First-principles data

crystal & case & method & remark & result \\
\hline
surface reaction SiH4(ads) + Br(ads) → SiH3(ads) + HBr(ads) on Mo(110) bearing 6.2 preadsorbed Br per nm² & supercell area of 1.12 nm² & RPBE//rev-vdW-DF2 & not checked against measurements; an adsorbed state may be short-lived; it may split as it lands & reaction energy (each species adsorbed separately) 1.27 eV \\
H-covered Si0.5Ge0.5(001)-2×1, strained to the lattice of Si (−2.0%) & reaction H* + H* → H2(g) (recombinative desorption) at neighbouring atoms of two dimers in one row (Ge-H and Ge-H), 2.36 nm² cell & r²SCAN+rVV10 & not checked against measurements; one random arrangement of the alloy & reaction energy (to the separated products) 1.75 eV; reaction energy (to the adsorbed products, before desorption) 1.71 eV; desorption energy of the gaseous product 0.05 eV \\
cyclo[C(CH2CH3)CH(O)CHCHCHCH]* + O* → cyclo[C(CH2CH2)CH(O)CHCHCHCH]* + OH* on Ru(10-11) & - & rev-vdW-DF2 & not checked against measurements & reaction energy (each species adsorbed separately) 0.23 eV \\
amorphous HfO2 with 6.7 OH per nm² & reaction O-H* + SiMe3Cl → O-SiMe3* + HCl (SiMe3Cl = chlorotrimethylsilane), 1.19 nm² cell & optB88-vdW//r²SCAN+rVV10 & not checked against measurements; one patch of a glass that a learned potential made & reaction energy (from the separated reactants to the separated products) -0.25 eV \\